First-principles data

Compound	Symmetry	System	Theory	Result
hexagonal tungsten disilicide	-	under uniaxial strain of +0.5% in the [1-100] direction	DFT-r2SCAN	mean ε_trans -0.097 %
Au2CdSiS4	I-42m	-	DFT-HSE06	calculated bandgap 1.18 eV
Ag3Pt4Zn	I4/mmm	in the unit cell of Mg3Pt4Zn	HSE12s	calculated bandgap 0.00 eV
NiZnGa	Amm2	-	PET-OMat-S (machine-learned potential)	cell volume per atom 15.3 Å3/atom